First-principles data

| Formula | Symmetry | Case | Functional | Remark | Result |
|---|---|---|---|---|---|
| N on O's site in amorphous Ga-Zn oxide (Ga:Zn = 1:5) | - | charge +1, as N bonded to an O, with O bonded to Ga at 1.86 Å, Zn at 2.03 Å, and N bonded to Zn at 1.94 Å, Zn at 1.94 Å, Zn at 1.99 Å | r²SCAN | a learned potential made the glass | O–N distance 1.551 Å; highest harmonic wavenumber of the defect with the host atoms frozen 730 cm⁻¹; Bader charge of that O -0.92 e; Bader charge of that N -0.86 e |
| (100) surface of Si<sub>0.5</sub>Ge<sub>0.5</sub> in the 2×1 reconstruction with one H at each end of every dimer | - | etch step (*Ge)(*Si)SiH2 + H(g) → (*Ge)SiH3 + *Si• (H• breaking the Si-Si back bond; once the site has reacted with 1 H2), at a site with one Si that starts bonded to H at 1.49, H at 1.49, Si at 2.35 and Ge at 2.39 Å, whose 2.35 Å bond breaks, 1.22 nm² cell | r²SCAN+rVV10 | not checked against measurements; one random arrangement of the alloy | reaction energy from separated reactants to product -1.09 eV |
| α-cristobalite SiO2(101) with 4.9 single silanols per nm² | - | F atom (in F4P; bonded to P; F-P 1.55 Å; one of 2 alike) of reacted PF5 (split into F4HOP (with OH from the slab, with no bond to the surface) and F (on Si)), coverage 0.61 per nm² | r²SCAN on r²SCAN+rVV10 geometries | other products may be lower | ground-state q<sub>Bader</sub>(F) -0.78 e; final-state partial charge on F from Bader analysis, including the charge of the core hole 0.02 e; Bader electrons gained by the adsorbate upon core-hole creation (overestimates the charge transfer) 0.13; difference between the highest and lowest initial-state F 1s shifts of like atoms 0.05 eV |
| (21-32) twin boundary in hcp titanium | - | - | r²SCAN | not checked against measurements; r2SCAN puts another bulk phase lower; may depend on the cell's size | work of separation, W<sub>sep</sub> 3.42 J/m² |
| Ru replacing Al at the Σ7 (321) symmetric tilt boundary about [-111] in CsCl-type RuAl | - | areal concentration: one antisite defect in every 1.00 nm² | RPBE | not checked against measurements | energy of the solute at its most stable segregation site minus that on a substitutional site in bulk RuAl -0.52 eV |
| the aqueous cleavage of the Hf-N bond of Hf(OH)3-NH2 (a cluster model of the oxidised surface of a nitride of Hf) by HF with H3O⁺ | - | 3 further explicit waters, etchant at 1 mol/L, its parts already together, a path on which the metal first binds the new group | LC-ωPBE-D3(BJ)/SMD//B3LYP-D4 | this method missed its lab check; the metal has fewer neighbors than in many solids, so may react far more easily than its film; the metal may hold too few waters; ωB97M-V's barriers on metals are below measured ones | Gibbs energy of activation at 25 °C taken as the largest increase from the reactants or any preceding minimum 57.5 kJ mol⁻¹; per-bond log10 TST rate (rate in s⁻¹) for 1 M preassociated etchant at T = 25 °C 2.7 |
| bare Ru(0001) | - | reaction [C4H7O]* + MoCl5 → Cl* + [C4H7O]MoCl4* at a full inhibitor layer of butanal (bound by butanal → C4H7O* + ½ H2; 3.8 per nm²), 1.57 nm² cell | rev-vdW-DF2//r²SCAN+rVV10 | not checked against measurements; from a constrained structure, not a true saddle; the top may be a constrained point on the way into the layer | energy of the transition state with respect to the separated reactants -0.96 eV |
| gas-phase dissociation SnH2(py) → SnH2 + pyridine | - | py: pyridine | PBE0-D3(BJ)//ωB97X-D3(BJ) | not checked against measurements | bond dissociation energy at 0 K 0.95 eV |
| bare Al(111) | - | surface Al atom (bonded to 6 Al, and to F of the adsorbate; 0.4 Å above the adsorbate-free surface's top heavy atom; one of 2 alike) beside the adsorbed product of the step MoF6 → MoF5* + F*, coverage 0.91 per nm² | r²SCAN on r²SCAN+rVV10 geometries | the product may have lower forms | ground-state q<sub>Bader</sub>(Al) 0.75 e; final-state partial charge on Al from Bader analysis, including the charge of the core hole -0.40 e |
| the gas-phase dissociation ReH3⁻ → ReH2⁻ + H | - | - | ωB97M-V//ωB97X-D3(BJ) | not checked against measurements; the ion may have a lower form | reaction energy for dissociation at 0 K 2.54 eV |
| hydrogen interstitial close to the amorphous HfO<sub>2</sub>/amorphous InGaZn<sub>4</sub>O<sub>7</sub> interface | - | on the a-InGaZn<sub>4</sub>O<sub>7</sub> side, 3.9 Å from interface 2, bonds: 1 O at charge +1, 2 Zn at charge -1 | HSE | one site in one model; one charge is only metastable; this method missed its lab check; includes rebonding | mass-weighted structural difference between the equilibrium geometries in charge states +1 and -1 13.9 amu^½ Å |
| gas-phase dissociation Rh(PMe3)⁻ → Rh⁻ + PMe3 | - | - | ωB97M-V//ωB97X-D3(BJ) | not checked against measurements; unsure, as CCSD(T) disagrees; an atom's spin-orbit lowering may be too small; more diffuse functions might bind the anion more; the ion is at best metastable | reaction energy for dissociation at 0 K 1.20 eV |
| surface species SiH<sub>3</sub>OCH(CH<sub>2</sub>N(CH<sub>3</sub>)<sub>2</sub>)(CH<sub>3</sub>) on mixed-terminated (Ni/Si) NiSi(111) | - | - | r²SCAN+rVV10//rev-vdW-DF2 | the same calculation in rev-vdW-DF2 missed its lab check on binding energies; some starts fell apart, so it may be short-lived | adsorption free energy in the harmonic approximation at 200 °C and 10 Pa 0.11 eV; adsorption free energy in the harmonic approximation at 300 °C and 10 Pa 0.39 eV; adsorption free energy in the harmonic approximation at 400 °C and 10 Pa 0.67 eV |
| amorphous InGaZnO<sub>4</sub> quenched at 270 K/ps | - | O atom (bonded to 2 In, 1 Ga and 1 Zn; 3.57 Å from the defect) at an O vacancy (charge +2; the missing O was bonded to 2 In and 1 Zn; nearest metals Zn at 2.0 Å, In at 2.5 Å, In at 2.6 Å, Zn at 2.8 Å and Zn at 3.0 Å) | r²SCAN | such values missed their lab check; a learned potential made the glass; includes a lasting rearrangement of the glass | ¹⁷O QCC (C_Q) 3.12 MHz; quadrupolar asymmetry parameter η<sub>Q</sub> 0.21 |
| CCHCO* fragmentation step giving CHC* + CO* on an Ir(211) slab | - | - | RPBE//rev-vdW-DF2 | not checked against measurements | energy of reaction with all species adsorbed separately -1.44 eV |
| oxidative addition reaction RhCl(CO) + HCl → RhHCl<sub>2</sub>(CO) in the gas phase | - | - | PBE0-D3(BJ)//ωB97X-D3(BJ) | the same calculation in ωB97M-V missed its lab check on transition metals' reaction enthalpies | ΔH of reaction at 298 K -90.9 kJ mol⁻¹ |
| transition state of the gas-phase protolysis Ru(C2H5)Cp(CO)2 + HI → Ru(C2H5)I(CO)2 + CpH | - | via the spin-singlet route | ωB97X-D3(BJ) | - | Ru-C distance (breaking bond) 2.27 Å; Mayer bond order for the Ru-C bond being cleaved 1.71; H-I distance (breaking bond) 2.20 Å; Mayer bond order for the H-I bond being cleaved 0.39; Ru···I separation in the nascent bond 3.75 Å; MBO of the forming Ru–I bond 0.14 |
| HfAl | Cmcm | Hf-Al divacancy | r²SCAN | not checked against measurements | binding energy (Al vacancy and Hf vacancy, isolated defects minus complex) 0.66 eV |
| non-polar orthorhombic (Pbcn) HfO2 with Sr on 3.12% of the cation sites and compensating vacancies on 1.56% of the O sites | - | clamped to the polar phase's (001) plane at -2% biaxial strain, in its own lowest orientation, one quasi-random Hf31SrO63 cell | r²SCAN+rVV10 | - | effective coordination number of Sr 5.9; mean bond distance of Sr to its bonded neighbours 2.444 Å; effective coordination number of Hf 5.7; mean bond distance of Hf to its bonded neighbours 2.073 Å; effective coordination number of O 2.9; mean bond distance of O to its bonded neighbours 2.075 Å |
| amorphous HfO<sub>2</sub> with 6.7 OH per 100 Å² of surface | - | C6H6 adsorbed, supercell area of 1.19 nm² | r²SCAN+rVV10 | one patch of a glass that a learned potential made | dipole moment change per cell upon adsorption (positive end outward = positive) 0.02 e Å; ZPE correction to E<sub>ads</sub> 0.02 eV; adsorption entropy from harmonic vibrational frequencies at 250 °C and 1 bar -133 J/(mol K) |
| gas-phase reaction Rh(EtCp)(cod) → Rh(cod) + EtCp | - | cod: 1,5-cyclooctadiene | rev-vdW-DF2//PBE0-D3(BJ) | not checked against measurements | molar reaction enthalpy at 298 K 379.1 kJ mol⁻¹ |
| otherwise clean Si(001)-2×1 | - | reaction Ge2H5* → GeH2* + GeH3* (decomposition of an adsorbed fragment; the group's GeH3 moves to a surface Si atom that is bonded to its site, and its Ge atom bonds to a surface Si atom that is bonded to its site) at neighbouring atoms of two dimers in one row (Si-Ge2H5 and Si-H), 2.36 nm² cell | transition-state theory on r²SCAN+rVV10 | this method missed its lab check on barriers; a state with two lone dangling bonds may have a lower, spin-polarized form | log₁₀ of the first-order rate constant for barrier crossing at 400 °C, in s⁻¹ 8.7; log₁₀ of the first-order rate constant for barrier crossing at 600 °C, in s⁻¹ 9.6; log₁₀ of the first-order rate constant for barrier crossing at 800 °C, in s⁻¹ 10.2; log₁₀ of the first-order rate constant for barrier crossing at 1000 °C, in s⁻¹ 10.6 |
| clean β-Si<sub>3</sub>N<sub>4</sub>(0001) | - | etch step *NH2 + *NH → *N + NH3(g) (NH3 forming from NH2 and a neighbouring NH; once the site has reacted with 3 HF), cell area 1.50 nm² | rev-vdW-DF2//r²SCAN+rVV10 | not checked against measurements; the surface is metastable, as it has a lower form | product desorption energy 2.16 eV |
| the gas-phase dissociative electron attachment e⁻ + ZnBr → Zn + Br⁻ | - | - | CCSD(T)//ωB97X-D3(BJ) | not checked against measurements | thermochemical threshold E<sub>th</sub>(0 K) -1.65 eV |